Calculated properties

the reaction CHNC(CH3)NC* + O* → CNC(CH3)NC* + OH* on Ru(0001) by RPBE//rev-vdW-DF2 (remark: not checked against measurements) => reaction energy for separately adsorbed reactants and products 0.30 eV